Simulation summary

compound & symmetry & system & method & strain energy per atom [meV atom⁻¹] & mean biaxial stress (tension positive) [GPa] \\
\hline
tetragonal SiO$_{2}$ (silicon(IV) oxide) & I4$_{1}$/amd & +3% equibiaxial strain in (100) & non-SCC DFTB (tight binding) & 24.69 & 15.23 \\
tetragonal VAu$_{4}$ & I4/m & -1.2% equibiaxial strain in (110) & SevenNet-l3i5 (machine-learned potential) & 1.465 & -1.102 \\